When Ga$_5$AlAs$_6$ [P3m1] (-0.8% uniaxial strain along [1-100]) is calculated with GFN1-xTB (tight binding), the strain-induced change in total energy is 0.275 meV per atom and the axial stress under uniaxial loading (tensile positive) is -0.480 GPa. We ran GFN1-xTB (tight binding) on Al2GaInP4 [R3m, #160] (-2% biaxial strain in the (0001) plane) and found that its cell volume per atom is 22.1 A^3/atom.